Computed values

r²SCAN gives V2Pt3Ir3 [P-6m2, hexagonal] a phonon contribution to the basal-plane electrical resistivity at 300 K of 43.51 uOhm cm, a c-axis ρ_e-ph at 300 K of 29.81 uOhm cm, a λ of 0.465 and a mean free path of electrons at 300 K of 3.571 nm. r²SCAN predicts that Cs2PdF6 [P-3m1] (at 10 GPa) has a change in cell volume of -18.84 %. HSEsol gives ordered Sn0.5Ge0.5O2 [Cmmm, orthorhombic] a V/N of 10 Å³ per atom. PET-OMat-S (machine-learned potential) gives Rh3Al2In [P4/mmm] a G_Hill of 75.60 GPa, a VRH Young's modulus of 197.3 GPa, a C11 of 299.3 GPa, a C12 of 85.49 GPa, a C13 of 133.9 GPa and a C33 of 217.4 GPa.